DFT results

vdW-DF-cx gives Sn (P6_3/mmc) a density of states within about 0.2 eV of the Fermi energy of 0.039 states/eV per atom. r2SCAN meta-GGA gives Pt3Ni3Sn2 (P-4m2) (remark: doubtful) a density of states within about 0.2 eV of the Fermi energy of 0.386 states/eV per atom. rVV10 predicts that 6R-CaSi2 (R-3m) has a density of states within about 0.2 eV of the Fermi energy of 0.159 states/eV per atom. DFT (PBE) predicts that Pt3NiGeSi3 (Pm) has a unit cell dimension a of 5.548 Å, a lattice parameter b of 3.597 Å, a lattice parameter c of 6.005 Å, a density ρ of 11.10 g cm⁻³, a mean nearest-neighbour distance of 2.421 Å and a β angle of the conventional unit cell of 90.57 deg. DFT (PBE) gives RhNiAl2 (P4/mmm) a lowest optical phonon frequency at Γ (imaginary shown as negative) of 118.7 cm-1. RPBE gives TaWAl4 (Cmmm) (at the lattice parameters of TaWSi4) a density of states within about 0.2 eV of the Fermi energy of 0.879 states/eV per atom. MACE-MPA-0 (machine-learned potential) gives Ca2WTeO8 (I-4) (-2% (100) biaxial strain) an average volume per atom of 13.5 Å³/atom. DFT (PBE) predicts that RhCo (P-6m2) has a heat of formation of 0.04 eV/atom. r2SCAN meta-GGA gives AuInSn3 (Cc) a minimum distance from Sn to its nearest neighbors of 2.856 Å and a maximum first-shell bond length around tin of 3.061 Å. SevenNet-0 (machine-learned potential) gives Fe3NiB4 (Pmn2_1) (remark: without LO-TO splitting) a highest phonon wavenumber at q = 0 (without LO–TO splitting) of 748 cm-1. DFT (PBE) predicts that WMo3Se3Te5 (Pm) (-3% (001) biaxial strain) has a density of states within about 0.4 eV of the Fermi energy of 0.309 states/eV per atom. DFT (PBEsol) gives GeHf2O6 (C2) (remark: doubtful) a hole effective mass (harmonic mean over directions) of 3.244 m₀. vdW-DF-cx gives KLuIrO4 (I4mm) (remark: without LO-TO splitting) a highest phonon wavenumber at q = 0 (without LO–TO splitting) of 716 cm-1. DFT (PBE) gives Ti3NiSi4 (Pmm2) (at 16 GPa) a maximum first-shell bond length around titanium of 2.658 Å and a change in cell volume of -12.54 %. DFT (PBEsol) gives Co8Sb3As (P4mm) (no spin) a ΔE vs. the FM-initialized calculation of 29.72 meV per Co atom. MACE-MPA-0 (machine-learned potential) gives Cu4GeSiO8 (I-4) (remark: without LO-TO splitting) a highest phonon wavenumber at q = 0 (without LO–TO splitting) of 749 cm-1.